Simulation summary

Within PET-OMAD-S (machine-learned potential), Ta3ZrW2 [P4/mmm] (+1% strain applied along the [001] axis) is found to have an energy relative to the unstrained cell of 0.896 meV/atom and a uniaxial stress, positive in tension of 1.655 GPa.
TiNb2Mn3 [P4/mmm] (-1% strain applied along the [100] axis) was studied in SevenNet-l3i5 (machine-learned potential), where its energy relative to the unstrained cell equals 0.622 meV/atom and its uniaxial stress, positive in tension equals -1.442 GPa.